Calculated properties

V_O + 2 F near the a-HfO<sub>2</sub>/a-Al<sub>2</sub>O<sub>3</sub> interface (0.1 Å from interface 1 on the amorphous Al<sub>2</sub>O<sub>3</sub> side) was studied in HSE (remark: one site in one model; the defect moves or rebonds away from this site; a lower structure may be missing; includes a wider rearrangement of the stack; its depth differs with its charge; not checked against measurements), where its F binding energy, positive when bound, referenced to 2 separate F_i 5.2 Å into a-HfO<sub>2</sub>, E<sub>F</sub> at the VBM of a-HfO<sub>2</sub> equals 3.28 eV and its energy gained by binding 2 separate interstitial F atoms from 5.2 Å into a-HfO<sub>2</sub> (positive if bound), E<sub>F</sub> at the middle of the a-HfO<sub>2</sub> band gap equals 0.59 eV.